Calculated properties

DFT-PBEsol gives Mg2Si2PSbAs2 (space group C2) ((001) biaxial strain, ε = +3%) a lowest zone-centre optic mode frequency (negative when imaginary) of 69.63 cm-1.
DFT-r2SCAN predicts that SnMoNb6 (space group Pm-3) has a room-temperature resistivity of 55.8 μΩ·cm.
DFT-HSE06 predicts that Ti3Se (space group Cmcm) has a lowest zone-centre optic mode frequency (negative when imaginary) of 109.7 cm-1.
mBEEF predicts that AgRb5SOTe (space group P4mm) has a calculated smallest valence-to-conduction band gap at the same k-point of 1.905 eV.
HSE12s predicts that CoIrSrB2 (space group I-4m2) has a Voigt–Reuss–Hill shear modulus of 73.25 GPa, a modulus of elasticity (Hill average) of 178.1 GPa, a C11 of 334.3 GPa, a C12 of 45.19 GPa, a C13 of 25.55 GPa and a C33 of 149.7 GPa.
DFT-r2SCAN gives Mg3Cu4Al (space group P4/mmm) (on the lattice of Mg3Rh4Al) a calculated E_gap of 0.00 eV.
evGW@r²SCAN predicts that InY3S6 (space group R3) has a calculated smallest valence-to-conduction band gap at the same k-point of 3.789 eV.
DFT-r2SCAN predicts that InMgPt (space group F-43m) has a calculated E_gap of 0.00 eV.